Formula & System & Method & Remark & Result \\
\hline
interstitial H near the interface of amorphous Al2O3 on amorphous InGaZn4O7 & 6.9 Å into the amorphous InGaZn4O7 from interface 2, bonded to 1 O at charge +1, bonded to 1 In + 1 Zn at charge -1 & r²SCAN & one site in one model; one charge is only metastable; the glass itself may hold the carrier; includes a wider rearrangement of the stack; the same calculation in HSE06 missed its lab check & transition level above valence band of amorphous InGaZn4O7 (+1/-1) 2.03 eV \\
vacant O site near the boundary between non-crystalline HfO2 and non-crystalline InGaZn4O7 & 6.7 Å into the amorphous InGaZn4O7 from interface 1 & TASK & one site in one model; a metastable level in HSE06; the glass itself may hold the carrier; the same calculation in HSE06 missed its lab check & transition level above valence band of amorphous InGaZn4O7 (+1/0) 0.77 eV \\